First-principles data

monoclinic ZrO2 (P21/c), In on Zr's site, charge 0, spin 1/2, about C1 symmetry, nucleus: Zr with 7 O at 2.06 to 2.28 Å, 2.13 Å from the atom with the most spin by HSE (remark: a lower, rearranged state exists) → e²qQ/h (⁹¹Zr) -20.4 MHz, asymmetry of the EFG tensor 0.88, ∫(ρ↑ − ρ↓) dV over the atom's Voronoi cell -0.008 electrons, s-orbital spin population in the atom's PAW sphere -0.002 electrons, spin-up minus spin-down p occupation in the atom's PAW sphere -0.001 electrons, d-orbital spin population in the atom's PAW sphere -0.007 electrons